With DFT-LDA, we obtain for the As_S defect (site 2 of 2) in Mg3S2Se (P3m1) (1 of 8 replaced) a substitution energy of 3.6 eV.

With DFT (PBE), we obtain for the W_Nb defect (site 3 of 3) in TaNbCN (Pm) (1 of 6 replaced) (remark: doubtful: it includes the strain energy of another functional's geometry) a substitution energy of 1.9 eV.

With MACE-MPA-0 (machine-learned potential), we obtain for the Fe_Ni defect in CoNiSi4 (P4/mmm) (1 of 4 replaced) a substitution energy of 0.2 eV.

Calculations on the Hf_Ti defect (15-fold site) in Ti7Nb3Si6 (P-62m) (1 of 14 replaced) with WC (remark: doubtful: it includes the strain energy of another functional's geometry) yield a substitution energy of -0.2 eV.